Calculated properties

Formula; Symmetry; System; Method; Result; lab value
PtMo₂TiS₈; P3m1, #156; -; optB88-vdW; density of electronic states g(E) within roughly 0.4 eV on either side of the Fermi level 0.313 states/eV per atom; -
vacancy-ordered double perovskite Rb₂TeCl₆; -; -2.4% biaxial strain in the (001) plane; AM05; "hole eff. mass (directional harmonic avg.) 1.832 m₀; energy difference ΔE with respect to the unstrained lattice 1.926 meV/atom; half-trace of the in-plane stress tensor (compression negative) -0.453 GPa"; -
TiNi4Al; F-43m; -2.4% biaxial strain in the (001) plane; CHGNet 0.3.0 (machine-learned potential); "energy difference ΔE with respect to the unstrained lattice 8.411 meV/atom; half-trace of the in-plane stress tensor (compression negative) -4.781 GPa"; -
hexagonal-diamond Ge; P6₃/mmc, #194; -; GFN1-xTB (tight binding); minimum optical phonon frequency ω_min at the Γ point (imaginary modes negative) 48.40 cm-1; -
Co₁₂NbTi₃; Cmmm, #65; -; GGA-PBEsol; "lattice constant a 7.071 Å; lattice constant b 10.01 Å; unit-cell edge length c 5.003 Å; crystal density 8.849 g/cm^3; mean nearest-neighbour distance 2.484 Å; shortest center-to-vertex distance in the Co coordination polyhedron 2.481 Å"; -
MoP; P-6m2, #187; -; BLYP; "density of electronic states g(E) within roughly 0.2 eV on either side of the Fermi level 0.454 states/eV per atom; Fermi velocity averaged over the Fermi surface 5.422 10⁵ m/s"; -
PtIrMn₆; P-6m2, #187; +1.5% biaxial strain in the (0001) plane; PET-OMat-S (machine-learned potential); "energy difference ΔE with respect to the unstrained lattice 5.744 meV/atom; half-trace of the in-plane stress tensor (compression negative) 4.841 GPa"; -
GeSi7C8; R3m; -; r²SCAN; "crystal density 3.602 g/cm^3; mean nearest-neighbour distance 1.890 Å; lattice constant a 3.097 Å; unit-cell edge length c 60.82 Å; ⟨dNN⟩ (Ge site, 4-fold coordination) 1.939 Å"; -
chlorargyrite (AgCl); -; -1.5% uniaxial strain along [001]; GW (G0W0@PBE); calculated electronic band gap 2.11 eV; unstrained AgCl (rock-salt, Fm-3m): band gap = 3.2 eV (300 K, indirect)
HfWO5; I4mm; -; r²SCAN; volume per atom 19.2 Å3/atom; -
NbSiCSn; P3m1, #156; -; GGA-PBEsol; total DOS at the Fermi energy 0.971 states/eV per atom; -
ordered Sn₀.₇₅Si₀.₂₅C; P-43m, #215; -; PET-OMat-S (machine-learned potential); volume per atom 14.7 Å3/atom; -